{"compound": "3R-MoSe2", "system": "isolated sheet, layer count 1", "method": "LDA", "cleavage energy E_cl [J/m2]": 0.32}
{"compound": "LaYGeI2", "space_group": "R3m", "system": "sheet, 3 layers", "method": "PBE+D3(BJ)", "cleavage energy E_cl [J/m2]": 0.26}
{"compound": "CdCl2", "space_group": "R-3m", "system": "isolated sheet, 5-layer-thick film", "method": "PBE+D3(BJ)", "cleavage energy E_cl [J/m2]": 0.20}
{"compound": "Sn2GeSe6", "space_group": "C2/m", "system": "isolated sheet, 2-layer-thick film", "method": "PBE+D3(BJ)", "cleavage energy E_cl [J/m2]": 0.37}
{"compound": "Janus SnSSe", "space_group": "P3m1", "system": "sheet, 2 layers", "method": "r2SCAN+rVV10", "cleavage energy E_cl [J/m2]": 0.28}
{"compound": "Au2SO4", "space_group": "Fddd", "system": "sheet, 2 layers", "method": "r2SCAN+D3(BJ)", "cleavage energy E_cl [J/m2]": 0.35}
{"compound": "Re3Te2Se2Br", "space_group": "P-1", "system": "sheet, 2 layers", "method": "PET-OMat-S+D3(BJ) (machine-learned potential)", "cleavage energy E_cl [J/m2]": 0.38}
{"compound": "ordered WS1.5Se0.5", "space_group": "Cm", "system": "isolated sheet, 2-layer-thick film", "method": "optB88-vdW", "cleavage energy E_cl [J/m2]": 0.48}